Calculated properties

Formula	Symmetry	Case	Theory	Remark	Result
SrGaAl	-	(11-20) film, about 11 Å thick, with Sn for the outermost Al	AM05	-	work function 3.39 eV
MgHg2Zn3S6	Cm	neutral zinc interstitial (Zn_{i}), 24-atom host supercell	HSE06@PBE	-	calculated widest gap near the Fermi level 1.512 eV; calculated gap between filled and empty levels 1.512 eV
SnSiO4	Cmmm	under +1% of biaxial strain in the (001) plane ({001} on the underlying tetragonal axes)	HSE06@PBE	-	calculated widest gap near the Fermi level 3.923 eV; calculated gap between filled and empty levels 3.923 eV
zinc sulphide	R3m	arsenic substituting for sulfur (AsS), (111)-oriented, in-plane biaxial strain of -1%, 1 of 16 sites doped	PBE+D3(BJ)	doubtful: it includes the strain energy of another functional's geometry	substitution energy 2.85 eV
NaH	Fm-3m	(001) surface, 21.5 Å film	HSE06@PBE	-	calculated smallest direct gap 4.631 eV
Zr2GeSi3N8	R3m	-	PET-MAD-S 1.6 (machine-learned potential)	-	elastic constant C44 98.24 GPa; highest zone-centre vibration of the computed cell 935.9 cm⁻¹; Poisson's ratio (Hill average) 0.314; longitudinal speed of sound in a polycrystal 8.196 km/s; transverse speed of sound in a polycrystal 4.272 km/s; elastic Debye temperature 652.0 K
SrAg4PSb	R3m	neutral antimony vacancy (VSb), 28-atom host supercell	DFT (PBEsol)	doubtful: the result may have an error that comes from the set-up or the analysis	mean outward shift of the defect site's first shell of neighbours -0.318 Å
Fe3Sn	Fm-3m	neutral tin vacancy (VSn), tin-rich, 32 atoms/cell	DFT (PBEsol)	-	formation energy 0.70 eV
Zn3Tl3AlGa2O12	Cm	-	HSE06@PBE	-	calculated band gap 2.03 eV
WAsBr	-	Te substituting for As in a sheet, under +2% of biaxial strain in its plane, 1 in 12	vdW-DF-cx	doubtful: it includes the strain energy of another functional's geometry	substitution energy -0.02 eV
ordered TiSi0.5Ge0.5	C2/m	(100)-oriented surface, 6.5 Å thick film	WC	-	density of states within about 0.2 eV of the Fermi level 0.666 states/eV per atom
Mn2FeCo5	C2/m	-	DFT (PBEsol)	-	density 8.747 g/cm³; mean distance to the nearest neighbour 2.416 Å; lattice constant a 5.571 Å; lattice constant b 7.898 Å; lattice constant c 4.851 Å; β of the conventional cell 125.0 °
ordered HgSe0.5S0.5	P-4m2	-	revPBE	-	calculated band gap 0.00 eV
MgCuSn	F-43m	(110) surface, 10.9 Å film	DFT (PBEsol)	-	mean distance to the nearest neighbour 2.631 Å; distance between the film's outermost nuclei 8.785 Å; shortest distance between two atoms 2.587 Å
SnGeSb4Se8	C2/m	2D slab, number of layers: 2	rVV10	-	electron affinity 5.09 eV
ordered Hf0.25Zr0.75O2	Pmm2	neutral hafnium-on-zirconium antisite (HfZr) (site 1 of 2), 24-atom supercell, referenced to the pure elements	DFT (PBEsol)	doubtful	formation energy -0.29 eV
NiFe	-	(001) film, about 9 Å thick ({10-10} on the underlying hexagonal axes), with Mn for the outermost Fe	DFT (PBEsol)	-	mean distance to the nearest neighbour 2.439 Å; height between the outermost atoms 6.985 Å; distance from a replaced site to the nearest atom of the rest of the film 2.439 Å
Hf2TiCN2	I4mm	-	DFT (PBE)	-	density of states within about 0.4 eV of the Fermi level 0.297 states/eV per atom
CaBi2	Cmcm	(001)-oriented surface, 6.8 Å thick film	r²SCAN+rVV10	doubtful	density of states within about 0.2 eV of the Fermi level 0.924 states/eV per atom
Na2Au	I4/mcm	(100) surface, 7.4 Å film	DFT (PBE)	-	mean distance to the nearest neighbour 2.938 Å; distance between the film's outermost nuclei 6.373 Å; shortest distance between two atoms 2.842 Å
WMo2	Fmmm	(001)-oriented surface, 20.0 Å thick film	optB86b-vdW	doubtful: it includes the strain energy of another functional's geometry	surface energy 3.22 J/m2
Y2C2IBr	-	phosphorus substituting for bromine (PBr) in a sheet, 1-in-4 replacement	DFT (PBE)	-	substitution energy 3.14 eV
ordered Ti0.5Hf0.5O2	F-43m	-	DFT (PBEsol)	-	lattice constant a 8.642 Å
InSb	Pmmn	(010) surface, 8.8 Å film	DFT (PBEsol)	doubtful: it includes the strain energy of another functional's geometry	surface energy 0.45 J/m2